We ran harmonic transition-state theory on optB88-vdW//rev-vdW-DF2 on the reaction CH₃OH* + F* → CH₃O* + HF* on Rh(111) precovered with 9.9 F per nm² (in-plane cell area 1.01 nm²) (remark: the same calculation in rev-vdW-DF2 missed its lab check on clean surfaces' barriers) and found that its log10 of the forward reaction rate per site in s⁻¹ at unit coverages and 200 °C is 5.9, its log10 of the forward reaction rate per site in s⁻¹ at unit coverages and 300 °C is 7.2 and its log10 of the forward reaction rate per site in s⁻¹ at unit coverages and 400 °C is 8.2.
We ran harmonic transition-state theory on optB88-vdW//rev-vdW-DF2 on the reaction AlCl3* → AlCl2* + Cl* on Al/Co-terminated CoAl(110) precovered with 3.3 PF3 per nm² (0.91 nm² cell) (remark: the same calculation in rev-vdW-DF2 missed its lab check on clean surfaces' barriers; may be too fast, as any rise to the separated fragments isn't counted; further bonds break past the saddle) and found that its log₁₀ of the forward rate constant kf (s⁻¹) at 200 °C is 8.9, its log₁₀ of the forward rate constant kf (s⁻¹) at 300 °C is 9.6, its log₁₀ of the forward rate constant kf (s⁻¹) at 400 °C is 10.1 and its log10 of the reactive sticking probability at 300 °C, assuming no blocking by the layer is 0.0.
We ran DD-PBE0 on HSE06 geometries on Fe on Ga's site next to Zn on Ga's site in wurtzite GaN in P63mc (charge -1, spin 5/2, about Cs symmetry, nucleus: Ga with 4 N at 1.91 to 1.96 Å, 3.19 Å from the atom with the most spin, mean of 2 alike) and found that its nuclear quadrupole coupling constant (NQCC) of gallium-69 is -11.0 MHz and its Voronoi spin population of the atom is 0.009 electrons.
We ran r2SCAN+rVV10 on the etch step (*Si)SiF3 + HCl(g) → *SiH + SiClF3(g) (HCl breaking the last Si-Si back bond; once the site has reacted with 2 HF) on Si(110) surface with each topmost Si atom bonded to one H atom (simulation cell of 1.25 nm²) (remark: not checked against measurements; may include the relief of strain in an etched pit) and found that its overall reaction energy (isolated reactants to isolated products) is -2.04 eV, its relative energy of the adsorbed product state (separated reactants = 0) is -2.32 eV and its energy required to desorb the volatile reaction product is 0.28 eV.
We ran HSE06 hybrid DFT on a missing silicon atom with 2 added H near the interface of amorphous SiO₂ on amorphous InGaZnO₄ (1.8 Å deep in a-SiO₂, measured from interface 1) (remark: one site in one model; includes a wider rearrangement of the stack; an unsure charge correction; this method missed its lab check) and found that its E(0/-2) − EV, with EV of amorphous InGaZnO₄ is 1.79 eV.
When the gas-phase ligand exchange Nb(CH3O)5 + SiH3N(CH3)2 → Nb(N(CH3)2)(CH3O)4 + SiH3OCH3 is calculated with ωB97X-D3(BJ), the interatomic distance R(Nb-N) of the newly created bond in the first product is 1.97 angstrom, the Nb-N Mayer BO (bond formed, product 1) is 0.98, the Hirshfeld atomic charge of niobium in product 1 is 0.97 e, the distance between the newly bonded Si and O atoms in the second product is 1.65 angstrom, the Mayer bond order of the second product's new silicon–oxygen bond is 1.13 and the Hirshfeld charge of the silicon atom in the second product is 0.38 e.
When Al on Ga's site next to interstitial O in beta-Ga2O3 in C2/m (charge +1, at a 6-fold site of Ga and a 3-fold site of O, C1 symmetry) is calculated with HSE06 at r2SCAN's lattice, the d(O–O) at the defect is 1.298 angstrom and the average distance between the defect Al atom and 4 neighboring O atoms is 1.880 angstrom.
We ran LAK on r2SCAN geometries on a Ga atom (with a share of the trapped electrons; neighbours O at 1.84, 1.97 and 1.98 Å; nearest metal Ga at 2.41 Å; 3.88 Å from the defect) at interstitial H (charge -1; as a hydroxyl; nearest metals Ga at 2.4 Å, Ga at 2.6 Å, Ga at 2.7 Å, Zn at 3.0 Å and Ga at 3.2 Å) in amorphous Ga-Zn oxide (Ga:Zn = 5:1) (remark: such values missed their lab check; a learned potential made the glass; metals trap two of the electrons) and found that its nuclear quadrupole coupling constant C_Q of ⁷¹Ga is -33.7 MHz and its electric-field-gradient (EFG) asymmetry η is 0.51.
We ran r2SCAN meta-GGA on an In atom (neighbours O at 2.07, 2.09, 2.11, 2.13 and 2.36 Å; nearest metal In at 3.26 Å; 1.96 Å from the defect) at an O vacancy with one H 3.2 Å away (charge 0; as H on metal; the missing O was bonded to 4 In; the metals nearest to the vacant site are In at 1.9 Å, In at 2.0 Å, In at 2.4 Å, In at 3.8 Å and In at 3.8 Å) in amorphous In-Ga-O with In:Ga = 3:1 (remark: a learned potential made the glass; it may ionize in a larger cell; this form is never the stable one in HSE06) and found that its integrated s spin density within the atom's PAW sphere is 0.015 electrons, its p contribution to the atom's net spin in its projector augmented-wave (PAW) sphere is 0.012 electrons and its net spin of d character in the atom's projector augmented-wave sphere is 0.006 electrons.
We ran DD-PBE0 on HSE06 geometries on a pair made of a vacant Zr site and Hf-site W (Va_Zr–W_Hf) in HfZrO₄ in #7 (polar orthorhombic phase, Hf and Zr in alternate (001) planes, charge -3, spin 1/2, about C1 symmetry, nucleus: O with 1 W at 1.94 Å, 1 Zr at 2.21 Å and 1 Hf at 2.24 Å, 1.94 Å from the atom with the most spin) and found that its isotropic hyperfine parameter a for ¹⁷O is 0.32 MHz, its ¹⁷O dipolar hyperfine coupling T (A∥ = a_iso + 2T) is -9.01 MHz, its oxygen-17 quadrupole coupling constant (QCC) is 3.10 MHz and its Voronoi spin population of the atom is 0.064 electrons.
We ran rev-vdW-DF2 on the band of the O-H stretch of hydrogen-bonded OH bonded to Si (the 3rd highest in wavenumber of 3 such; one mode per cell) at the reacting site after the step O-H* + SiMe3(OMe) → O-SiMe2(OMe)* + CH4 on amorphous SiO2 with 4.1 OH per nm² (1.5 nm² cell) (remark: not checked against measurements; one small patch, and a learned potential made the glass; the product may have lower forms) and found that its integrated IR absorption intensity per cell, polarised along the surface normal is 76 km/mol.
We ran RPBE on WC in #187 (WC structure, sheared on the (112̄0) plane in the [0001] direction, all other stresses zero) (remark: the same calculation in r2SCAN missed its lab check) and found that its theoretical strength in shear τth (first local maximum of the Cauchy stress) is 38.2 GPa.
When a Ga atom (bonded to 5 O; to 4 O without the defect; 3.68 Å from the defect) at an O vacancy holding one H (charge +1; as H on metal; the missing O was bonded to 3 Ga; nearest metals Ga at 1.8 Å, Ga at 2.0 Å, Ga at 2.1 Å, Ga at 3.1 Å and Ga at 3.6 Å) in amorphous In-Ga-O with In:Ga = 1:5 is calculated with r2SCAN meta-GGA (remark: such values missed their lab check; a learned potential made the glass), the nuclear quadrupole coupling constant C_Q of ⁷¹Ga is 28.7 MHz and the electric-field-gradient (EFG) asymmetry η is 0.71.
We ran r2SCAN+rVV10 on monoclinic (P21/c) Hf0.5Zr0.5O2 (clamped to the polar phase's (011) plane at -1% biaxial strain, in its own lowest orientation, one quasi-random Hf16Zr16O64 cell) and found that its mean Bader charge on O atoms is -1.35 e.
When an O atom (bonded to 1 Ga and 3 Zn; 2.94 Å from the defect) at an O vacancy (charge 0; the missing O was bonded to 1 In, 1 Ga and 2 Zn; nearest metals Zn at 1.8 Å, In at 1.9 Å, Zn at 1.9 Å, Ga at 2.5 Å and Zn at 3.4 Å) in amorphous mixed oxide of indium, gallium and zinc in the atomic proportions 1:1:2 is calculated with HSE06 on r2SCAN geometries (remark: such values missed their lab check; a learned potential made the glass; the sign means little, as η is near 1), the ¹⁷O NMR quadrupolar coupling parameter C_Q is 3.07 MHz.
When an N atom (in C4H12HfN2; bonded to 2 C and Hf, and to Zr of the surface) of the adsorbed product of the step O-H* + O-Hf(NMe2)3* → (O)2Hf(NMe2)2* + HNMe2 (earlier: Hf(NMe2)4 binds at O-H and loses NMe2 as HNMe2) on (1̄11)-oriented monoclinic ZrO₂ after surface hydroxylation (4.5 × 10¹⁴ OH/cm² in bridging sites) (areal coverage of 0.75 per square nanometer) is calculated with r2SCAN ΔSCF on r2SCAN+rVV10 geometries (remark: its lab check passed, but had no case like this; the product may have lower forms), the N 1s BE (vs. E_vac of the adsorbate-free surface, one-point calibration to experiment) is 402.59 eV.
When a Zn atom (bonded to 5 O; 2.43 Å from the defect) at interstitial H (charge -1; as a hydroxyl; nearest metals Ga at 2.4 Å, Zn at 2.4 Å, In at 2.7 Å, Ga at 3.0 Å and Ga at 3.0 Å) in amorphous mixed oxide of indium, gallium and zinc in the atomic proportions 1:3:2 is calculated with r2SCAN meta-GGA (remark: not checked against measurements; a learned potential made the glass; metals trap two of the electrons, and in HSE06 such forms are almost never as stable as charge +1; without the cell's charged background, about 0.2 eV higher per unit of positive charge; with the core hole its sign may differ), the Zn 1s XPS binding energy shift (initial-state approximation) referenced to the mean of all Zn sites in the defect-free film is -0.58 eV and the initial-state contribution to the Zn 1s binding energy shift, referenced to the same atom with no defect present is -0.37 eV.
We ran RPBE on an isolated Mn adatom on Au(100) (remark: the same calculation in r2SCAN+rVV10 missed its lab check on barriers) and found that its ΔE_hop, easy direction is 0.735 eV and its exchange diffusion barrier with a surface atom is 0.090 eV.
We ran r2SCAN on HSE06 geometries on Hf on In's site next to interstitial O in bixbyite In2O3 in Ia-3 (charge 0, spin 1/2, on the In site with 6 O at a mean 2.19 Å, about C1 symmetry, nucleus: In with 6 O at 2.13 to 2.27 Å, 3.11 Å from the atom with the most spin) (remark: this charge is never the stable one; the isotropic part lacks core polarization) and found that its ¹¹⁵In isotropic hyperfine constant is -50.2 MHz and its anisotropic ¹¹⁵In hyperfine interaction constant b (A∥ = a + 2b) is -1.38 MHz.
We ran r2SCAN+rVV10 on the Mo(110)/wz-Al₀.₆₇Sc₀.₃₃N(0001)/Mo(110) heterostructure under short-circuit conditions (8 cation planes thick, ordered alloy with zigzag chains of the rarer cation, bcc Mo strained to fit the film, abrupt single-domain model, polarized from bottom to top, with one N vacancy in the outermost layer at the bottom interface, one per 83 Å², neutral cell, planes counted from the interface that the polarization points away from) (remark: not checked against measurements) and found that its LDOS at EF (cation plane 1) is 0.050 per eV per cation, its LDOS at EF (cation plane 2) is 0.0052 per eV per cation, its LDOS at EF (cation plane 3) is 0.00068 per eV per cation, its LDOS at EF (cation plane 4) is 0.00011 per eV per cation, its LDOS at EF (cation plane 5) is 0.00028 per eV per cation and its LDOS at EF (cation plane 6) is 0.0014 per eV per cation.
We ran HSE06 ΔSCF on r2SCAN+rVV10 geometries on a surface Ti atom (bonded to 5 O, and to Cl of the adsorbate; 0.8 Å below the adsorbate-free surface's top heavy atom; one of 3 alike) beside intact adsorbed TiCl4 on bare TiO₂ anatase (101) surface (areal coverage of 0.86 per square nanometer) (remark: its lab check passed, but had no case like this; its calibration, in a metal, may not carry over; less sure, as electrons probably drifted into a level that the hole pulls down; less sure for a transition metal in a compound) and found that its Ti 2p3/2 BE (vs. E_vac of the adsorbate-free surface, one-point calibration to experiment) is 463.65 eV.
When Ir(hfac)(CO)2 adsorbed on Ir(111) precovered with 5.6 CO per nm² (1.61 nm² cell, hfac: hexafluoroacetylacetonate) is calculated with rev-vdW-DF2, the shortest Ir(adsorbate)–Ir(surface) bond length is 2.73 angstrom, the smallest bond length between C of the adsorbate and Ir of the surface is 1.94 angstrom, the smallest bond length between O of the adsorbate and Ir of the surface is 2.08 angstrom, the r_max(Ir–C), adsorbate-internal bonds is 2.11 angstrom, the r_max(C–O), adsorbate-internal bonds is 1.43 angstrom and the r_max(Ir–O), adsorbate-internal bonds is 2.14 angstrom.
We ran r2SCAN+rVV10 on a free-standing (100) film of 6 cation layers cut from polar orthorhombic (Pca21) HfO2 (polar axis c, 1×2 cell, bare, doped with 2 Sc for Hf and 1 O vacancy per 51 Å² cell, dopants in the second cation layer) (remark: not checked against measurements) and found that its mean effective coordination number (ECoN) of Sc is 5.35, its average bond length around scandium is 2.087 angstrom, its average Bader charge on the scandium atoms is 2.09 e, its nearest-neighbor Sc–Sc distance is 3.66 angstrom, its nearest oxygen vacancy–scandium distance is 2.15 angstrom and its mean Δ(bond vector) far from dopants is 0.02 angstrom.
When gaseous GaBr3(NCMe) (name: (acetonitrile)tribromogallium) is calculated with binary-encounter-Bethe (BEB) theory on G0W0 levels//ωB97X-D3(BJ) (remark: this method missed its lab check), the maximum total EI cross section is 22.2 Å².